DFT results

CoPtNiSi6 (space group P3m1), neutral missing Ni atom (v_Ni), 36-atom simulation cell by HSE06 => D(E) averaged from about 0.4 eV below to about 0.4 eV above EF 0.179 states/eV per atom
La4AsTe3 (space group R-3m), neutral missing La atom (v_La) (next to 3 As and 3 Te), 32-atom simulation cell by r2SCAN+SOC => D(E) averaged from about 0.4 eV below to about 0.4 eV above EF 0.510 states/eV per atom